DFT results

Formula  Space group  System  Functional  Remark  Result
PtYZn  Pnma  (210) facet  RPBE  on (210), C next to Y, H to Pt and Y  E<sub>a</sub>(CH<sub>4</sub>(g) dissociative adsorption, RPBE) 1.232 eV; RPBE transition-state energy for CH<sub>4</sub> dissociation 1.23 eV
Ga<sub>2</sub>SmZn<sub>2</sub>  I4/mmm  (001) facet  RPBE  on (001), C next to Sm, H to Ga and Sm  E<sub>a</sub>(CH<sub>4</sub>(g) dissociative adsorption, RPBE) 1.21 eV; RPBE transition-state energy for CH<sub>4</sub> dissociation 1.21 eV; DFT-RPBE energy of side-by-side CH<sub>4</sub> dissociation products 0.63 eV
Nb<sub>4</sub>O<sub>5</sub>  P4<sub>2</sub>/nmc  (201) facet  RPBE  on (201), next to Nb  E<sub>a</sub>(CH<sub>4</sub>(g) dissociative adsorption, RPBE) 0.272 eV; RPBE transition-state energy for CH<sub>4</sub> dissociation 0.27 eV; DFT-RPBE energy of side-by-side CH<sub>4</sub> dissociation products -0.39 eV
ordered InAs<sub>0.5</sub>P<sub>0.5</sub>  P-4m2  (112) facet  RPBE  on (112), C next to In, H to P  E<sub>a</sub>(CH<sub>4</sub>(g) dissociative adsorption, RPBE) 1.935 eV; RPBE transition-state energy for CH<sub>4</sub> dissociation 1.93 eV; DFT-RPBE energy of side-by-side CH<sub>4</sub> dissociation products 0.49 eV
Ge<sub>3</sub>Hf<sub>5</sub>  P6<sub>3</sub>/mcm  (0001) facet  RPBE  on the Hf side of (0001), next to Hf  E<sub>a</sub>(CH<sub>4</sub>(g) dissociative adsorption, RPBE) 0.49 eV; RPBE transition-state energy for CH<sub>4</sub> dissociation 0.49 eV; DFT-RPBE energy of side-by-side CH<sub>4</sub> dissociation products -0.99 eV
PPd<sub>5</sub>Tl  P4/mmm  (001) facet  RPBE  on the Pd side of (001), next to Pd  E<sub>a</sub>(CH<sub>4</sub>(g) dissociative adsorption, RPBE) 1.33 eV; RPBE transition-state energy for CH<sub>4</sub> dissociation 1.33 eV; DFT-RPBE energy of side-by-side CH<sub>4</sub> dissociation products 1.04 eV
CuPt-ordered Ga<sub>0.5</sub>Al<sub>0.5</sub>As  -  (11-20) facet  RPBE  on (11−20), C next to Al, H to Al and As  E<sub>a</sub>(CH<sub>4</sub>(g) dissociative adsorption, RPBE) 1.753 eV; RPBE transition-state energy for CH<sub>4</sub> dissociation 1.75 eV
Ge<sub>3</sub>Sc<sub>4</sub>  I-43d  (100) facet  RPBE  on the second side of (100), C next to Sc, H to Ge and Sc  E<sub>a</sub>(CH<sub>4</sub>(g) dissociative adsorption, RPBE) 0.948 eV; RPBE energy barrier for CH<sub>4</sub> dissociation from the molecularly adsorbed state 1.11 eV; RPBE transition-state energy for CH<sub>4</sub> dissociation 0.95 eV; DFT-RPBE energy of side-by-side CH<sub>4</sub> dissociation products 0.32 eV